First-principles data

calomel (HgCl), (100) plane strained biaxially by +2% by r2SCAN+D3(BJ) → calculated band gap Eg 2.60 eV; vs experimental value: unstrained HgCl (I4/mmm): band gap 3.5 eV